Computed values

Q: What does r2SCAN give for In2Pt6N (Fm-3m, no. 225)?
A: The mass density is 16.71 g/cm3, the mean distance to the closest neighbouring atom is 2.288 Å, the length of lattice vector a is 8.253 Å and the average first-shell bond length around the Pt site is 2.107 Å.

Task: estimate the r2SCAN result for InBaSiF (P4/nmm, no. 129).
Answer: mass density 5.190 g/cm3, mean distance to the closest neighbouring atom 2.719 Å, length of lattice vector a 4.438 Å, c lattice constant 9.719 Å and mean distance d_avg of the 4 nearest atoms from the In site 2.781 Å

Q: What does r2SCAN give for Sc3SiO (P4/mbm, no. 127)?
A: The mass density is 3.708 g/cm3, the mean distance to the closest neighbouring atom is 2.306 Å, the length of lattice vector a is 5.946 Å, the c lattice constant is 4.534 Å and the mean distance d_avg of the 6 nearest atoms from the O site is 2.200 Å.

Task: estimate the r2SCAN result for Hg2Li2RbCsSe4 (Cmm2, no. 35).
Answer: mass density 5.263 g/cm3, mean distance to the closest neighbouring atom 2.742 Å, length of lattice vector a 6.336 Å, cell parameter along the b axis 14.78 Å, c lattice constant 6.399 Å and mean distance d_avg of the 3 nearest atoms from the Se site 2.586 Å

Task: estimate the r2SCAN result for NbTaBaO6 (Cm, no. 8).
Answer: mass density 5.968 g/cm3, mean distance to the closest neighbouring atom 1.961 Å, length of lattice vector a 9.923 Å, cell parameter along the b axis 3.905 Å, c lattice constant 7.861 Å and ∠(a, c) of the conventional cell 112.1 °

Q: What does PBEsol give for RbO2Cl (C2/c, no. 15)?
A: The mass density is 2.665 g/cm3, the mean distance to the closest neighbouring atom is 1.895 Å, the length of lattice vector a is 7.391 Å, the cell parameter along the b axis is 7.344 Å, the c lattice constant is 7.533 Å and the ∠(a, c) of the conventional cell is 111.2 °.

Task: estimate the r2SCAN result for Cu2SiTe2S (Cm, no. 8).
Answer: mass density 5.366 g/cm3, mean distance to the closest neighbouring atom 2.368 Å, average distance between S and its 4 nearest neighbours 2.305 Å and average distance between Te and its 4 nearest neighbours 2.544 Å

Q: What does r2SCAN give for CdHg4Se4Te (Imm2, no. 44)?
A: The mass density is 7.371 g/cm3, the mean distance to the closest neighbouring atom is 2.694 Å, the length of lattice vector a is 4.440 Å, the cell parameter along the b axis is 4.440 Å, the c lattice constant is 31.04 Å and the mean distance d_avg of the 4 nearest atoms from the Cd site is 2.740 Å.

Q: What does r2SCAN give for Ta2MgO5 (Cmcm, no. 63)?
A: The mass density is 6.888 g/cm3, the mean distance to the closest neighbouring atom is 1.907 Å, the length of lattice vector a is 3.902 Å, the cell parameter along the b axis is 10.16 Å, the c lattice constant is 11.33 Å and the average first-shell bond length around the Ta site is 1.769 Å.

Q: What does r2SCAN give for Rh2CuAl9 (P-3m1)?
A: The mass density is 4.921 g/cm3, the mean distance to the closest neighbouring atom is 2.713 Å, the length of lattice vector a is 5.441 Å, the c lattice constant is 6.740 Å and the mean distance d_avg of the 12 nearest atoms from the Rh site is 2.734 Å.

Task: estimate the r2SCAN result for magnesium metastannate (Pnma, no. 62).
Answer: mass density 5.782 g/cm3, mean distance to the closest neighbouring atom 2.038 Å, length of lattice vector a 5.398 Å, cell parameter along the b axis 7.730 Å, c lattice constant 5.259 Å and mean distance d_avg of the 6 nearest atoms from the Sn site 2.064 Å

Task: estimate the r2SCAN result for ZnSc2Ta3 (P4/mmm, no. 123).
Answer: mass density 10.33 g/cm3, mean distance to the closest neighbouring atom 2.836 Å, length of lattice vector a 2.864 Å, c lattice constant 13.68 Å and mean distance d_avg of the 12 nearest atoms from the Ta site 2.990 Å

Task: estimate the HSE06 result for Sr4O3 (P-43m).
Answer: mass density 3.599 g/cm3, mean distance to the closest neighbouring atom 2.423 Å, length of lattice vector a 5.686 Å and average distance between Sr and its 3 nearest neighbours 2.423 Å

Task: estimate the PBEsol result for MgKBN2 (I-4m2, no. 119).
Answer: mass density 1.859 g/cm3, mean distance to the closest neighbouring atom 1.779 Å, length of lattice vector a 4.500 Å, c lattice constant 9.019 Å and mean distance d_avg of the 4 nearest atoms from the K site 2.426 Å

Q: What does r2SCAN give for In5N2PSb2 (Cm)?
A: The mass density is 6.091 g/cm3, the mean distance to the closest neighbouring atom is 2.380 Å, the length of lattice vector a is 13.52 Å, the cell parameter along the b axis is 4.064 Å, the c lattice constant is 10.04 Å and the ∠(a, c) of the conventional cell is 120.0 °.

Q: What does PBEsol give for cobalt monosilicide (R-3m, no. 166)?
A: The mass density is 6.067 g/cm3, the mean distance to the closest neighbouring atom is 2.258 Å, the length of lattice vector a is 3.727 Å, the c lattice constant is 11.88 Å and the mean distance d_avg of the 4 nearest atoms from the Co site is 2.298 Å.
Experiment gives CoSi (FeSi type, P213) a density of 6.592 g/cm³ (X-ray).